DFT results

compound & symmetry & system & method & theoretical band gap [eV] \\
\hline
TiV₂CrC₄ & R3m, #160 & +0.75% isotropic strain within the (0001) plane & r²SCAN & 0.00 \\
Ir₇Pt & Fmm2, #42 & +3% [001] uniaxial strain, lateral dimensions fixed & GGA-PBEsol & 0.00 \\